Relaxed structures from a DFT study of interstitial H near the interface of SiO2 on Ge(001)

They can include metastable forms and reference structures, such as a clean host or a free molecule. Learned potentials proposed many of the starting structures, and made any amorphous part.

A periodic cell (Ge96H5O71Si30, net moment 1 μB), relaxed in r2SCAN:
202
Lattice="11.3532 0 0 0 11.3532 0 -0.0758 -0.4005 28.642" pbc="T T T"
O 11.346 5.66 0.33
O 5.635 11.279 0.327
Ge 9.805 10.176 0.638
Ge 6.999 6.934 0.777
Ge 6.709 1.14 1.049
Ge 3.656 3.742 1.01
Ge 4.52 10.096 1.033
Ge 2.035 1.877 1.077
Ge 10.31 4.445 1.069
Ge 1.124 6.822 1.12
Ge 11.161 8.617 2.132
Ge 8.407 5.532 2.206
Ge 0.096 2.71 2.339
Ge 5.469 2.773 2.334
Ge 5.679 8.386 2.285
Ge 8.438 11.308 2.296
Ge 2.863 -0.033 2.358
Ge 2.712 5.504 2.408
Ge 9.848 7.065 3.608
Ge 1.337 9.863 3.635
Ge 9.893 1.345 3.697
Ge 7.02 4.129 3.677
Ge 4.21 6.977 3.686
Ge 7.107 9.797 3.732
Ge 4.24 1.303 3.862
Ge 1.35 4.152 3.892
Ge 8.448 2.737 5.112
Ge 5.623 5.562 5.114
Ge 11.233 5.633 5.126
Ge 2.747 8.409 5.061
Ge 11.297 11.247 5.11
Ge 2.789 2.705 5.242
Ge 8.476 8.378 5.152
Ge 5.667 11.201 5.174
Ge 9.836 4.188 6.542
Ge 1.35 7.011 6.545
Ge 4.17 9.8 6.53
Ge 1.335 1.289 6.586
Ge 7.07 1.299 6.569
Ge 4.224 4.156 6.585
Ge 7.028 6.973 6.553
Ge 9.898 9.815 6.553
Ge 11.264 2.746 7.943
Ge 5.586 8.378 7.942
Ge 5.623 2.705 7.982
Ge 2.76 5.562 7.957
Ge 8.426 5.562 7.99
Ge 11.289 8.4 7.992
Ge 2.757 11.211 7.971
Ge 8.465 11.216 7.968
Ge 4.185 1.275 9.387
Ge 9.872 1.313 9.36
Ge 1.349 4.132 9.387
Ge 7.032 4.129 9.411
Ge 4.186 6.969 9.38
Ge 9.857 6.974 9.415
Ge 1.346 9.819 9.419
Ge 7.006 9.796 9.363
Ge 11.267 -0.083 10.796
Ge 2.753 2.679 10.803
Ge 8.45 2.683 10.794
Ge 5.59 5.539 10.803
Ge 11.28 5.532 10.813
Ge 2.782 8.389 10.794
Ge 8.402 8.392 10.806
Ge 5.59 11.191 10.797
Ge 7.03 1.246 12.195
Ge 4.193 4.09 12.209
Ge 9.88 4.07 12.223
Ge 1.369 6.978 12.193
Ge 6.984 6.973 12.242
Ge 9.804 9.876 12.183
Ge 1.337 1.285 12.269
Ge 4.177 9.79 12.255
Ge 11.278 8.484 13.498
Ge 5.629 2.64 13.604
Ge 2.783 5.52 13.595
Ge 8.422 5.494 13.56
Ge 2.726 -0.177 13.678
Ge 8.384 -0.132 13.705
Ge 11.268 2.668 13.72
Ge 5.55 8.364 13.71
Ge 9.902 6.975 14.801
Ge 4.166 1.261 15.039
Ge 7.059 4.055 15.007
Ge 1.319 4.197 15.067
Ge 4.117 6.939 15.12
Ge 1.324 9.743 15.116
Ge 9.825 1.252 15.172
Ge 6.96 9.774 15.153
Ge 0.354 6.166 16.198
Ge 3.027 2.991 16.304
Ge 5.464 5.288 16.347
Ge 8.683 8.438 16.273
Ge 8.774 3.048 16.435
Ge 2.207 7.835 16.36
Ge 5.518 -0.12 16.528
Ge 10.99 10.885 16.508
H 9.854 4.117 16.593
O 4.202 4.179 16.915
O 9.943 9.51 16.868
O 6.612 0.984 17.383
O 6.431 5.663 17.809
O 10.836 6.038 17.76
O 8.258 7.62 17.776
H 2.489 8.168 17.823
O 4.58 10.433 17.835
O 2.44 2.316 17.851
O 8.359 2.709 18.139
O 5.695 8.085 18.131
O 11.285 -0.026 18.215
Si 6.919 7.064 18.463
Si 7.028 1.934 18.623
O 1.26 4.498 18.736
Si 5.159 9.381 18.926
O 5.864 2.977 19.001
Si 2.212 3.263 19.133
Si 0.136 5.572 19.155
O 8.94 10.588 19.341
Si 10.545 10.726 19.527
O 3.554 3.928 19.712
O 6.396 9.992 19.745
O 0.81 6.853 19.888
O 11.05 9.236 19.9
O 7.265 1.101 19.984
O 4.041 8.885 19.966
O 10.385 4.884 20.101
O 7.25 7.005 20.074
Si 5.069 3.728 20.161
Si 7.622 10.901 20.21
O 1.586 2.41 20.358
O 5.596 5.196 20.505
O 10.853 0.357 20.778
Si 0.492 8.169 20.771
O 9.548 2.611 21.226
Si 6.882 5.865 21.172
Si 9.574 4.225 21.316
O 8.07 4.783 21.301
Si 3.396 8.386 21.348
O 1.854 8.862 21.318
O 3.381 6.761 21.471
O 5.128 2.949 21.586
O 7.863 10.634 21.782
Si 10.449 1.435 21.898
Si 1.614 2.9 21.903
O 1.672 4.548 21.865
O 11.063 7.655 22.106
Si 2.683 5.688 22.474
O 0.361 2.165 22.59
O 4.19 9.065 22.589
O 10.319 4.607 22.714
O 6.506 6.364 22.685
O 2.884 2.424 22.768
Si 4.258 3.261 22.916
O 9.676 0.662 23.096
Si 8.186 0.057 23.158
O 3.884 4.827 23.159
O 7.191 1.312 23.394
O 4.885 0.133 23.537
O 1.799 6.595 23.49
Si 0.392 7.412 23.56
Si 4.352 10.004 23.894
Si 5.807 1.265 24.218
O 5.096 2.71 24.167
Si 9.953 5.161 24.171
O 8.365 5.349 24.194
Si 7.082 6.31 24.205
O 0.621 8.862 24.224
O 7.958 10.364 24.366
O 10.728 6.539 24.464
O 7.535 7.799 24.596
O 2.905 10.214 24.567
O 5.477 9.38 24.893
Si 7.076 9.249 25.132
Si 1.627 9.542 25.274
O 10.275 4.117 25.393
O 6.178 5.692 25.427
O 6.11 0.977 25.796
O 8.345 2.373 26.035
O 0.8 10.636 26.149
O 2.199 8.375 26.236
Si 9.207 3.651 26.493
H 9.713 8.121 26.583
O 7.476 9.328 26.709
Si 6.907 2.003 26.755
Si 6.574 4.945 26.827
O 6.069 3.399 26.855
O 8.223 4.836 26.977
Si 8.667 8.57 27.53
Si 2.412 8.409 27.83
Si 0.779 10.911 27.751
O 10 3.126 27.906
O 1.621 0.908 28.042
H 10.042 2.156 27.997
O 5.988 5.703 28.131
O 7.321 1.43 28.193
H 3.912 3.693 28.209
O 3.913 8.856 28.199
O 10.673 -0.243 28.438
O 2.029 6.957 28.389
O 8.126 7.329 28.393
O 1.411 9.564 28.444

A periodic cell (Ge96H5O71Si30, charge -1), relaxed in r2SCAN:
202
Lattice="11.3532 0 0 0 11.3532 0 -0.0758 -0.4005 28.642" pbc="T T T"
O 8.176 7.927 0.069
O 0.024 5.678 0.353
O 5.876 11.059 0.424
Ge 9.84 10.173 0.63
Ge 10.262 4.377 0.827
Ge 6.938 6.905 0.806
Ge 6.772 1.138 0.996
Ge 3.701 3.722 1.01
Ge 2.052 1.881 1.062
Ge 1.155 6.79 1.142
Ge 4.584 10.049 1.051
Ge 8.444 5.471 2.131
Ge 11.184 8.593 2.121
Ge 0.072 2.746 2.247
Ge 2.91 -0.029 2.335
Ge 5.495 2.715 2.317
Ge 8.459 11.309 2.296
Ge 2.731 5.465 2.425
Ge 5.661 8.329 2.353
Ge 7.05 4.1 3.634
Ge 9.837 7.03 3.558
Ge 1.375 9.845 3.605
Ge 9.95 1.328 3.655
Ge 4.204 6.927 3.726
Ge 7.129 9.781 3.714
Ge 4.26 1.289 3.865
Ge 1.331 4.113 3.856
Ge 8.494 2.72 5.075
Ge 5.667 5.527 5.106
Ge 11.239 5.622 5.091
Ge 2.768 8.402 5.07
Ge 8.503 8.362 5.125
Ge -0.004 11.248 5.087
Ge 2.793 2.698 5.221
Ge 5.698 11.187 5.165
Ge 7.103 1.294 6.541
Ge 9.858 4.178 6.519
Ge 1.354 6.995 6.523
Ge 7.059 6.961 6.534
Ge 4.199 9.792 6.524
Ge 9.927 9.808 6.514
Ge 1.365 1.281 6.582
Ge 4.244 4.137 6.563
Ge 11.295 2.749 7.928
Ge 2.794 5.566 7.938
Ge 5.623 8.373 7.929
Ge 8.505 11.219 7.945
Ge 5.659 2.704 7.966
Ge 8.458 5.559 7.974
Ge 11.317 8.406 7.975
Ge 2.794 11.213 7.966
Ge 9.902 1.318 9.344
Ge 7.043 9.798 9.341
Ge 4.223 1.276 9.376
Ge 1.381 4.135 9.367
Ge 7.06 4.133 9.395
Ge 4.216 6.973 9.366
Ge 9.885 6.975 9.394
Ge 1.375 9.823 9.404
Ge 11.302 -0.07 10.786
Ge 2.796 2.693 10.791
Ge 8.484 2.693 10.781
Ge 5.624 5.549 10.793
Ge 11.321 5.548 10.798
Ge 2.817 8.4 10.779
Ge 8.444 8.406 10.794
Ge 5.636 11.2 10.787
Ge 7.069 1.26 12.187
Ge 4.227 4.102 12.202
Ge 9.914 4.083 12.203
Ge 1.403 6.997 12.18
Ge 7.021 6.984 12.225
Ge 4.21 9.804 12.237
Ge 9.841 9.892 12.177
Ge 1.372 1.299 12.255
Ge 11.316 8.503 13.493
Ge 5.667 2.653 13.597
Ge 2.815 5.542 13.58
Ge 8.467 5.513 13.55
Ge 2.766 -0.158 13.671
Ge 8.428 -0.108 13.703
Ge 11.307 2.694 13.711
Ge 5.59 8.386 13.692
Ge 9.939 6.996 14.797
Ge 4.199 1.28 15.037
Ge 7.097 4.072 14.992
Ge 1.351 4.23 15.057
Ge 4.149 6.961 15.098
Ge 1.356 9.767 15.113
Ge 6.987 9.8 15.138
Ge 9.866 1.279 15.173
Ge 0.385 6.192 16.207
Ge 3.054 3.018 16.29
Ge 5.5 5.313 16.32
Ge 8.708 8.466 16.252
Ge 8.805 3.074 16.436
Ge 2.247 7.859 16.354
Ge 5.548 -0.103 16.533
Ge 11.03 10.913 16.526
H 9.882 4.146 16.597
O 9.972 9.536 16.832
O 4.232 4.21 16.884
O 6.655 1.004 17.359
O 2.435 2.344 17.818
O 6.474 5.699 17.764
O 10.861 6.071 17.759
O 8.279 7.661 17.754
H 2.54 8.188 17.816
O 4.608 10.457 17.838
O 8.382 2.727 18.131
O 5.712 8.114 18.12
O -0.048 -0.041 18.241
Si 6.943 7.097 18.443
Si 7.048 1.951 18.616
O 1.26 4.519 18.723
Si 5.172 9.398 18.939
O 5.876 2.991 18.966
Si 2.211 3.281 19.115
Si 0.14 5.591 19.169
O 8.942 10.602 19.346
Si 10.547 10.725 19.557
O 3.565 3.935 19.665
O 6.404 10.007 19.763
O 0.811 6.87 19.902
O 11.032 9.232 19.94
O 7.27 1.114 19.971
O 7.275 7.026 20.042
O 4.039 8.894 19.957
Si 5.079 3.749 20.13
O 10.38 4.899 20.095
Si 7.633 10.919 20.235
O 1.589 2.418 20.329
O 5.598 5.23 20.424
O 10.856 0.366 20.791
Si 0.493 8.173 20.814
Si 6.875 5.885 21.136
O 9.549 2.618 21.192
Si 9.558 4.233 21.312
O 8.051 4.788 21.25
O 1.856 8.888 21.322
Si 3.401 8.414 21.36
O 3.372 6.788 21.476
O 5.148 2.982 21.552
O 1.681 4.56 21.823
O 7.883 10.667 21.8
Si 10.445 1.459 21.903
Si 1.624 2.913 21.879
O 11.076 7.641 22.143
Si 2.685 5.692 22.467
O 0.371 2.187 22.567
O 6.455 6.411 22.613
O 4.206 9.109 22.576
O 2.904 2.432 22.718
O 10.283 4.593 22.714
Si 4.28 3.266 22.897
O 9.676 0.701 23.105
O 3.892 4.832 23.122
Si 8.182 0.099 23.191
O 7.173 1.333 23.393
O 1.794 6.559 23.504
O 4.874 0.169 23.551
Si 0.371 7.346 23.611
Si 4.36 10.038 23.904
O 5.104 2.739 24.149
O 8.299 5.398 24.085
Si 7.039 6.372 24.142
Si 9.864 5.098 24.193
Si 5.815 1.292 24.278
O 0.616 8.783 24.298
O 7.974 10.404 24.396
O 10.712 6.45 24.486
O 7.545 7.86 24.476
O 2.894 10.173 24.563
O 5.485 9.398 24.89
Si 7.087 9.264 25.119
Si 1.65 9.482 25.313
O 10.059 4.021 25.372
O 6.101 5.822 25.355
O 6.043 0.971 25.823
O 7.99 2.499 26.161
O 0.823 10.562 26.203
O 2.267 8.326 26.265
Si 9.014 3.645 26.582
H 9.627 7.883 26.673
O 7.485 9.238 26.697
Si 6.494 5.075 26.774
O 5.893 3.598 26.904
O 8.127 5.002 26.928
Si 6.535 2.028 27.03
Si 8.651 8.527 27.579
Si 0.857 10.868 27.799
H 5.294 1.67 27.911
O 9.888 3.267 27.897
Si 2.498 8.364 27.858
O 1.729 0.854 28.043
O 5.935 5.955 28.041
H 3.971 3.758 28.242
O 4.001 8.819 28.208
O 7.541 1.429 28.269
O 2.12 6.925 28.451
O 1.513 9.522 28.483
O 10.81 -0.288 28.577

A periodic cell (Ge96H5O71Si30, charge -1), relaxed in r2SCAN:
202
Lattice="11.3532 0 0 0 11.3532 0 -0.0758 -0.4005 28.642" pbc="T T T"
O 2.202 7.406 0.003
O 8.335 7.943 0.136
O 0.059 5.699 0.415
O 5.682 11.275 0.434
Ge 7.036 6.954 0.838
Ge 10.296 4.426 0.919
Ge 2.051 1.855 1.126
Ge 3.635 3.75 1.131
Ge 4.51 10.11 1.075
Ge 6.575 1.271 1.188
Ge 1.063 6.895 1.289
Ge 8.455 0.016 2.144
Ge 10.974 8.693 2.116
Ge 8.461 5.489 2.22
Ge 0.085 2.753 2.293
Ge 5.661 8.362 2.31
Ge 2.833 11.285 2.436
Ge 2.675 5.519 2.482
Ge 5.354 2.786 2.551
Ge 9.943 1.303 3.627
Ge 9.916 7.007 3.637
Ge 1.307 9.728 3.639
Ge 7.168 9.793 3.642
Ge 7.053 4.115 3.71
Ge 4.228 6.938 3.735
Ge 1.351 4.094 3.921
Ge 4.186 1.23 3.983
Ge 8.499 2.684 5.096
Ge 2.789 8.393 5.103
Ge 8.51 8.352 5.116
Ge 11.335 11.208 5.089
Ge 5.675 5.549 5.151
Ge 11.237 5.566 5.167
Ge 5.726 11.148 5.176
Ge 2.763 2.668 5.316
Ge 1.367 6.972 6.549
Ge 9.905 9.8 6.533
Ge 1.312 1.249 6.626
Ge 7.1 1.272 6.563
Ge 4.241 4.136 6.595
Ge 9.857 4.129 6.57
Ge 7.06 6.984 6.562
Ge 4.218 9.762 6.557
Ge 5.655 2.691 7.983
Ge 11.273 2.714 7.991
Ge 8.453 5.548 7.986
Ge 2.789 5.551 7.978
Ge 5.624 8.359 7.979
Ge 11.313 8.391 7.981
Ge 2.788 11.19 7.976
Ge 8.495 11.201 7.978
Ge 4.212 1.259 9.387
Ge 9.888 1.288 9.392
Ge 1.375 4.114 9.4
Ge 7.058 4.118 9.41
Ge 4.215 6.952 9.4
Ge 9.886 6.958 9.407
Ge 1.372 9.8 9.418
Ge 7.04 9.782 9.38
Ge 11.304 -0.098 10.813
Ge 2.791 2.671 10.814
Ge 8.474 2.679 10.807
Ge 5.623 5.524 10.813
Ge 11.314 5.534 10.82
Ge 2.81 8.382 10.8
Ge 8.449 8.387 10.817
Ge 5.622 11.186 10.807
Ge 7.06 1.241 12.204
Ge 4.225 4.08 12.218
Ge 9.906 4.069 12.224
Ge 1.398 6.983 12.198
Ge 7.02 6.96 12.237
Ge 9.841 9.871 12.203
Ge 1.371 1.276 12.28
Ge 4.198 9.789 12.258
Ge -0.031 8.494 13.517
Ge 5.665 2.635 13.61
Ge 2.81 5.521 13.586
Ge 8.461 5.498 13.573
Ge 2.763 -0.174 13.707
Ge 8.42 -0.128 13.719
Ge 11.301 2.677 13.722
Ge 5.584 8.359 13.694
Ge 9.948 6.98 14.805
Ge 7.084 4.053 15.008
Ge 4.213 1.265 15.058
Ge 1.351 4.207 15.063
Ge 4.138 6.943 15.1
Ge 6.982 9.761 15.141
Ge 9.854 1.273 15.185
Ge 1.346 9.761 15.154
Ge 0.393 6.171 16.205
Ge 3.055 3.001 16.296
Ge 5.475 5.29 16.32
Ge 8.719 8.448 16.255
Ge 2.245 7.841 16.368
Ge 5.56 -0.138 16.537
Ge 8.793 3.064 16.455
H 9.862 4.141 16.628
Ge 11.005 10.92 16.556
O 4.213 4.197 16.933
O 9.936 9.555 16.869
O 6.723 0.9 17.383
O 6.468 5.69 17.748
O 2.41 2.298 17.808
O 10.875 6.052 17.764
O 8.317 7.61 17.751
H 2.541 8.143 17.834
O 4.61 10.448 17.855
O 5.772 8.138 18.095
O 8.368 2.709 18.155
O 11.214 -0.005 18.279
Si 6.962 7.077 18.42
Si 7.062 1.882 18.625
O 1.313 4.522 18.703
O 5.833 2.869 18.95
Si 5.171 9.375 18.939
Si 2.176 3.225 19.105
Si 0.162 5.557 19.159
O 8.906 10.491 19.454
Si 10.513 10.681 19.586
O 3.536 3.781 19.745
O 0.818 6.823 19.926
O 4.018 8.797 19.899
O 11.076 9.198 19.885
O 6.339 9.994 19.85
O 7.296 1.079 20.002
O 7.263 6.984 20.026
Si 5.078 3.656 20.119
O 10.413 4.822 20.067
O 1.453 2.4 20.293
O 5.598 5.151 20.328
Si 7.594 10.878 20.306
Si 0.5 8.149 20.798
O 10.822 0.273 20.863
Si 6.864 5.799 21.064
O 9.551 2.559 21.194
O 8.062 4.726 21.184
Si 9.568 4.175 21.274
Si 3.406 8.355 21.322
O 1.867 8.847 21.324
O 3.365 6.732 21.473
O 5.218 2.967 21.582
Si 1.579 2.872 21.844
O 1.639 4.518 21.823
Si 10.428 1.406 21.937
O 7.798 10.668 21.89
O 11.053 7.661 22.126
Si 2.646 5.651 22.457
O 4.252 9.079 22.496
O 0.363 2.133 22.591
O 2.907 2.368 22.594
O 6.418 6.261 22.554
O 10.285 4.553 22.681
Si 4.252 3.224 22.861
O 3.842 4.777 23.12
O 9.633 0.7 23.158
Si 8.151 0.08 23.275
O 1.754 6.536 23.481
O 7.139 1.305 23.55
Si 0.34 7.345 23.591
O 4.857 0.083 23.674
Si 4.387 9.905 23.886
Si 7.082 6.327 24.037
O 8.285 5.274 24.063
O 4.998 2.678 24.157
Si 9.872 5.067 24.152
O 7.659 7.825 24.17
Si 5.734 1.261 24.348
O 0.582 8.759 24.318
O 10.656 6.45 24.438
O 7.977 10.379 24.491
O 2.937 9.969 24.558
O 5.536 9.228 24.806
Si 7.138 9.096 25.015
O 6.173 5.955 25.338
Si 1.647 9.413 25.335
O 10.148 4.037 25.37
O 5.959 1.115 25.948
O 8.179 2.475 26.214
O 0.924 10.613 26.151
O 2.15 8.258 26.346
Si 9.153 3.711 26.618
O 7.456 8.824 26.572
O 5.922 3.685 26.71
Si 6.556 5.178 26.735
H 9.815 7.832 26.773
Si 6.696 2.25 26.855
O 8.184 5.014 26.877
Si 8.722 8.464 27.545
H 8.346 0.233 27.679
Si 0.869 10.935 27.749
Si 2.401 8.408 27.938
O 9.927 3.311 27.963
O 6.046 5.982 28.045
O 1.832 0.84 28.083
O 3.896 8.962 28.198
O 10.782 -0.04 28.33
O 6.807 1.9 28.407
H 4.06 3.652 28.368
O 1.367 9.559 28.488
Ge 9.166 10.578 28.481

A periodic cell (Ge96H5O71Si30, charge -1), relaxed in r2SCAN:
202
Lattice="11.3532 0 0 0 11.3532 0 -0.0758 -0.4005 28.642" pbc="T T T"
O 8.065 7.834 0.036
O 11.261 5.733 0.423
O 5.638 11.125 0.442
Ge 9.87 10.145 0.533
H 9.418 1.709 0.822
Ge 10.253 4.371 0.946
Ge 6.849 6.853 0.86
Ge 6.56 1.136 1.084
Ge 1.992 1.847 1.149
Ge 3.651 3.678 1.126
Ge 1.092 6.824 1.155
Ge 4.533 9.954 1.185
Ge 8.806 0.587 1.719
Ge 8.371 5.426 2.181
Ge 11.108 8.6 2.181
Ge 0.094 2.797 2.4
Ge 2.712 5.513 2.432
Ge 2.836 11.269 2.404
Ge 5.379 2.673 2.515
Ge 5.738 8.344 2.498
Ge 9.742 7.018 3.608
Ge 7.286 9.957 3.618
Ge 9.916 1.373 3.728
Ge 6.989 4.084 3.718
Ge 1.29 9.832 3.677
Ge 4.183 6.949 3.752
Ge 1.361 4.179 3.93
Ge 4.152 1.211 3.997
Ge 11.188 5.633 5.131
Ge 2.717 8.389 5.112
Ge 8.384 8.384 5.132
Ge 11.244 11.216 5.143
Ge 8.421 2.701 5.153
Ge 5.599 5.525 5.162
Ge 5.68 11.097 5.172
Ge 2.732 2.69 5.307
Ge 1.273 1.269 6.622
Ge 7.019 1.251 6.578
Ge 4.202 4.119 6.625
Ge 9.81 4.169 6.556
Ge 1.304 6.99 6.569
Ge 7.012 6.955 6.571
Ge 4.151 9.782 6.564
Ge 9.847 9.754 6.559
Ge 5.617 2.682 8.011
Ge 11.23 2.741 7.975
Ge 8.406 5.547 8.005
Ge 2.743 5.553 7.977
Ge 5.568 8.356 7.963
Ge 11.27 8.397 8.019
Ge 2.73 11.201 7.987
Ge 8.447 11.197 7.975
Ge 4.165 1.26 9.4
Ge 9.843 1.298 9.374
Ge 1.331 4.122 9.402
Ge 7.022 4.114 9.428
Ge 4.172 6.958 9.398
Ge 9.838 6.959 9.423
Ge 1.329 9.815 9.437
Ge 6.989 9.782 9.372
Ge 11.257 -0.079 10.811
Ge 2.752 2.681 10.816
Ge 8.441 2.675 10.811
Ge 5.585 5.535 10.815
Ge 11.274 5.536 10.826
Ge 2.777 8.391 10.801
Ge 8.399 8.394 10.817
Ge 5.584 11.188 10.809
Ge 7.025 1.243 12.206
Ge 4.191 4.09 12.218
Ge 9.873 4.066 12.225
Ge 1.365 6.987 12.193
Ge 6.983 6.969 12.243
Ge 9.799 9.879 12.194
Ge 1.335 1.285 12.275
Ge 4.171 9.789 12.26
Ge 11.287 8.496 13.501
Ge 5.639 2.65 13.609
Ge 2.779 5.531 13.587
Ge 8.432 5.502 13.568
Ge 2.733 -0.169 13.69
Ge 8.386 -0.128 13.716
Ge 11.274 2.68 13.722
Ge 5.556 8.37 13.707
Ge 9.921 6.981 14.797
Ge 4.182 1.272 15.038
Ge 7.066 4.064 15.014
Ge 1.319 4.216 15.061
Ge 4.113 6.948 15.103
Ge 1.323 9.756 15.125
Ge 9.833 1.262 15.171
Ge 6.962 9.771 15.153
Ge 0.365 6.18 16.209
Ge 3.03 3.007 16.276
Ge 5.458 5.303 16.33
Ge 8.696 8.441 16.254
Ge 8.796 3.065 16.431
Ge 2.217 7.849 16.36
Ge 5.545 -0.102 16.523
Ge 10.99 10.901 16.525
H 9.871 4.141 16.582
O 4.197 4.195 16.905
O 9.93 9.532 16.865
O 6.686 0.968 17.359
O 8.303 7.571 17.736
O 2.412 2.326 17.805
O 6.398 5.699 17.795
O 10.863 6.066 17.778
H 2.51 8.173 17.822
O 4.602 10.484 17.844
O 8.406 2.709 18.137
O 5.782 8.174 18.061
O 11.253 -0.032 18.24
Si 6.94 7.089 18.426
Si 7.074 1.925 18.607
O 1.313 4.551 18.714
O 5.896 2.967 18.942
Si 5.175 9.404 18.912
Si 2.208 3.268 19.095
Si 0.168 5.591 19.172
O 8.92 10.524 19.39
Si 10.527 10.706 19.556
O 3.573 3.858 19.695
O 6.349 10.015 19.82
O 0.827 6.868 19.921
O 4.022 8.81 19.86
O 11.077 9.237 19.941
O 7.295 1.098 19.972
O 7.238 7.033 20.036
Si 5.103 3.709 20.114
O 10.432 4.87 20.108
O 1.52 2.42 20.286
Si 7.612 10.898 20.257
O 5.61 5.188 20.44
O 10.827 0.354 20.789
Si 0.527 8.178 20.821
Si 6.881 5.877 21.125
O 9.538 2.614 21.206
O 8.087 4.813 21.238
Si 9.581 4.229 21.313
Si 3.44 8.355 21.29
O 1.907 8.867 21.334
O 3.378 6.734 21.431
O 5.197 2.933 21.534
Si 1.605 2.895 21.835
O 1.666 4.539 21.81
O 7.857 10.669 21.831
Si 10.442 1.452 21.897
O 11.105 7.671 22.158
Si 2.686 5.66 22.437
O 4.353 9.027 22.445
O 0.372 2.172 22.559
O 2.908 2.388 22.622
O 6.486 6.392 22.617
O 10.299 4.574 22.726
Si 4.27 3.228 22.83
O 9.693 0.697 23.114
O 3.893 4.788 23.082
Si 8.204 0.1 23.205
O 7.21 1.352 23.432
O 4.956 0.089 23.474
O 1.816 6.535 23.485
Si 0.404 7.343 23.615
Si 4.467 9.935 23.784
O 5.049 2.675 24.102
O 8.315 5.339 24.118
Si 7.099 6.375 24.13
Si 5.798 1.258 24.206
Si 9.896 5.095 24.199
O 7.676 7.851 24.413
O 0.672 8.746 24.352
O 2.991 10.054 24.388
O 8.009 10.425 24.43
O 10.724 6.456 24.475
O 5.566 9.322 24.81
Si 7.163 9.22 25.092
Si 1.795 9.45 25.265
O 10.141 4.058 25.414
O 6.151 5.913 25.376
O 6.009 1.027 25.795
O 1.099 10.645 26.097
O 8.205 2.418 26.189
O 2.441 8.345 26.252
O 5.898 3.572 26.634
Si 9.135 3.674 26.637
H 9.584 7.755 26.695
O 7.497 9.182 26.677
Si 6.697 2.15 26.75
Si 6.493 5.076 26.751
O 8.118 4.933 26.929
Si 8.62 8.427 27.597
Si 0.944 10.871 27.694
Si 2.52 8.326 27.865
O 9.924 3.276 27.974
O 1.673 0.902 28.098
O 5.894 5.789 28.08
O 10.777 10.881 28.182
O 6.736 1.711 28.271
H 4.014 3.585 28.343
O 1.929 6.921 28.358
O 4.015 8.609 28.38
O 1.613 9.568 28.43
